Q: What does r²SCAN give for Ba2AgScO4 (P4/mmm)?
A: The electronic part of the relative permittivity at the r²SCAN level is 4.48.

Q: What does r²SCAN give for a (01-11)-oriented surface of Lu2O2(CN2) (P-3m1)?
A: The E_vac − E_VBM is 5.77 eV.